DFT results

Task: estimate the PW6B95-D3(BJ)//ωB97X-D3(BJ) result for the gas-phase reaction WF6 + Si(CH3)(OSiH3)3 → W(CH3)F5 + SiF(OSiH3)3 (second reactant: a molecular model of a methyl; surface modeled: a low-k organosilicate) (remark: not checked against measurements).
Answer: activation enthalpy at 298 K (from separated reactants, singlet path) 202.3 kJ/mol

Q: What does CCSD(T)//ωB97X-D3(BJ) give for the WO2Cl + SiH3Cl abstraction channel of the gas-phase WO2Cl2 + SiH3 reaction (remark: the same calculation in ωB97M-V missed its lab check on activation energies; strong spin-orbit coupling is left out; its basis overbinds saddles with such heavy atoms, so the barrier is probably too low)?
A: The activation enthalpy at 298 K (from separated reactants, doublet path) is -6.1 kJ/mol.

Task: estimate the PBE0-D3(BJ)//ωB97X-D3(BJ) result for WCl5 + Si2H6 → WHCl4 + SiH3SiH2Cl (gas-phase ligand exchange) (remark: not checked against measurements; strong spin-orbit coupling is left out).
Answer: activation enthalpy at 298 K (from separated reactants, doublet path) 45.4 kJ/mol

Task: estimate the ωB97M-V//PBE0-D3(BJ) result for the gas-phase reaction AsH2(OiPr) → AsH3 + Me2CO (remark: not checked against measurements).
Answer: activation enthalpy at 298 K (one step) 268.2 kJ/mol, Gibbs energy of activation at 298 K and 1 bar (one step) 270 kJ/mol, Gibbs energy of activation at 500 K and 1 bar (one step) 270 kJ/mol and Gibbs energy of activation at 700 K and 1 bar (one step) 271 kJ/mol